{"formula": "amorphous In-Ga-Zn-O (In:Ga:Zn = 2:3:1)", "case": "O atom (of a hydroxyl; neighbours Ga at 2.03 Å (which has 5 O), Ga at 2.05 Å (6 O), Ga at 2.28 Å (6 O); H at 0.978 Å; 0.98 Å from the defect) at interstitial H (charge +1; as a hydroxyl; nearest metals Ga at 2.4 Å, Ga at 2.5 Å, In at 2.7 Å, Ga at 2.9 Å and Ga at 3.0 Å), spectral broadening 1 eV, measured ZnO peak used as the energy calibration standard", "xc": "LAK with a full core hole on r2SCAN geometries", "remark": "such values missed their lab check; a learned potential made the glass", "onset of the O K-edge absorption (where the cross-section reaches 0.25 Mb) [eV]": 534.55, "centroid of the O K-edge absorption (over 528 to 548 eV) [eV]": 539.56, "peak energy of the O K-edge absorption (1st of 2 peaks) [eV]": 536.5, "peak energy of the O K-edge absorption (2nd of 2 peaks) [eV]": 540.6}
{"formula": "hydroxylated rutile SnO2(110) with surface densities of 4.7 terminal and 4.7 bridging OH per nm²", "case": "surface Sn atom (bonded to 5 O, and to O of the adsorbate; 1.9 Å below the adsorbate-free surface's top heavy atom) beside the adsorbed product of the step OH* + HCOOH → O2CH* + H2O, at a coverage of 0.78/nm²", "xc": "PBEsol ΔSCF on r2SCAN+rVV10 geometries", "remark": "its lab check passed, but had no case like this; the product may have lower forms", "core-level Sn 3d5/2 binding-energy shift (relative to the substrate's own line) [eV]": 0.27}
{"formula": "amorphous InGaZnO4 (cooled at 3 K/ps)", "case": "O atom (bonded to 1 In, 1 Ga and 2 Zn; 3.83 Å from the defect) at interstitial H (charge -1; as a hydroxyl; nearest metals Ga at 2.4 Å, Ga at 2.4 Å, Zn at 2.6 Å, Ga at 3.2 Å and Ga at 3.3 Å)", "xc": "r²SCAN", "remark": "such values missed their lab check; a learned potential made the glass; it may ionize in a larger cell; metals trap two of the electrons, and in HSE06 such forms are almost never as stable as charge +1; the sign means little, as η is near 1", "quadrupole coupling C_Q of ¹⁷O [MHz]": -1.50, "field-gradient asymmetry η": 0.96}
{"formula": "H_i point defect near the interface of a-HfO2 on a-In2O3", "case": "on the a-In2O3 side, 0.6 Å from interface 1, bonds: 1 O at charge +1, 2 Hf and 1 In at charge -1", "xc": "r²SCAN", "remark": "one site in one model; its depth differs with its charge; the same calculation in HSE06 missed its lab check", "effective correlation energy U (charge 0) [eV]": -3.92}